## TiCl₃* dissociation into TiCl₂* and Cl* on Si-terminated C54 TiSi₂(111) with 13.2 Si adatoms per nm², supercell area of 1.36 nm²
RPBE//rev-vdW-DF2 results
remark: the search may have missed a lower arrangement of the layer; the clean surface's value is doubtful
transition-state destabilization relative to the clean surface, both energies referenced to the gas (positive = less stable): 0.52 eV

## t-phase HfO₂ (space group P42/nmc) with 6.25 cation% Ti, film constrained in plane to the (111) net of the polar phase, biaxially strained by +3%, own lowest-energy orientation, alloy modeled by one Hf₃₀Ti₂O₆₄ SQS
DFT-r2SCAN results
remark: not checked against measurements; the tetragonal cell is distorted, and is tetragonal only on average
shortest pseudocubic lattice parameter: 5.067 angstrom
intermediate pseudocubic lattice parameter: 5.105 angstrom
longest pseudocubic axis: 5.254 angstrom

## ionizing electron–SbCl₂(SH) collision in the gas phase that yields the SbCl₂ cation, a neutral SH fragment and 2 free electrons
r²SCAN-D4//ωB97X-D3(BJ) results
remark: not checked against measurements
thermodynamic threshold energy at 0 K: 10.88 eV

## Ga₂O₃ (amorphous), Ga atom (bonded to 4 O; 3.50 Å from the defect) at an O vacancy holding one H (charge -1; as H on metal; the missing O was bonded to 3 Ga; nearest metals Ga at 1.6 Å, Ga at 1.9 Å, Ga at 2.4 Å, Ga at 3.2 Å and Ga at 3.5 Å)
LAK on r²SCAN geometries results
remark: such values missed their lab check; a learned potential made the glass; metals trap two of the electrons, and in HSE06 such forms are almost never as stable as charge +1; the sign means little, as η is near 1
⁷¹Ga C_Q: 11.9 MHz